We ran GLLB-SC on PbHgZnS3 (space group P3m1) and found that its average electron effective mass is 0.23 m_e.
We ran DFT (PBEsol) on a 2D sheet of SrSbSe2Cl (remark: doubtful: the gap is so narrow that the bands may be inverted) and found that its average electron effective mass is 0.08 m_e.
We ran optB88-vdW on Sc2AsPO8 (space group I-4m2) (+1% strain applied along the [100] axis) (remark: doubtful) and found that its average electron effective mass is 0.86 m_e.
When Al2GaSc3N6 (space group Cm) (+1.12% shear deformation between [100] and [001]) is calculated with DFT (PBEsol), the average electron effective mass is 1.05 m_e.
We ran DFT (PBE) on HgCuLiI4 (space group P222) (remark: doubtful) and found that its average electron effective mass is 0.28 m_e.
We ran PBEsol+D3(BJ) on Al4PAs3 (space group Pmm2) (-2.4% biaxial strain in (001), no Poisson relaxation) and found that its average electron effective mass is 0.29 m_e.
We ran DFT (PBEsol) on LiHNb2O6 (space group R3) (at 3 GPa) (remark: doubtful) and found that its average electron effective mass is 1.54 m_e.
We ran PBE+D3(BJ) on W4Se5Te3 (space group P3m1) (-3.6% biaxial strain in the (0001) plane) and found that its average electron effective mass is 0.38 m_e.
When Al2GaSbAs2 (space group I-4m2) is calculated with DFT (PBE), the average electron effective mass is 0.06 m_e.
When B3N2P (space group Cm) (uniaxial [010] strain of +2.4%, laterally clamped) is calculated with GFN1-xTB (tight binding) (remark: doubtful), the average electron effective mass is 1.78 m_e.
When CsInSeTe (space group Fmmm) is calculated with mBJ, the average electron effective mass is 0.51 m_e.
We ran PBE+SOC on a sheet of InS (+0.75% uniaxial strain in its plane, at right angles to a shortest lattice vector) and found that its average electron effective mass is 0.24 m_e.